{"formula": "MnPd5Sb", "sg": "P4/mmm", "xc": "r2SCAN", "log moment slope with log volume": 0.19, "hydrostatic bulk modulus [GPa]": 148}